Calculated properties

We ran PET-OMat-S (machine-learned potential) on RhWZr₂ (space group P4/mmm, no. 123) and found that its formation energy is -0.37 eV/atom.
When 2H-AlP is calculated with GGA-PBEsol, the formation energy is -0.57 eV/atom. Measurements on AlP (F-43m) find a formation enthalpy of -39.3 kcal/mol (298 K).
When AuBr₂I₂K₅ (space group Cm, no. 8) is calculated with r2SCAN+rVV10, the formation energy is -1.63 eV/atom.
When CsKPdC2 (space group P3m1) is calculated with LDA, the formation energy is 0.07 eV/atom.
When AlCuRu (space group I4mm, no. 107) is calculated with r²SCAN, the formation energy is -0.20 eV/atom.
When TiPd2In (space group Fm-3m) is calculated with optB88-vdW, the formation energy is -0.57 eV/atom.
When Sc2Au2CuAg (space group I4/mmm) is calculated with HSE, the formation energy is -0.59 eV/atom.
We ran MACE-MPA-0+D3(BJ) (machine-learned potential) on Cs₂NaSe₄Ta (space group I4̄2m, no. 121) and found that its formation energy is -1.10 eV/atom.